Simulation summary

* amorphous 30.7Al2O3-31.4SiO2-27.5HfO2-10.5ZrO2 (mol%): r2SCAN (remark: a learned potential made the glass) static dielectric constant 9.80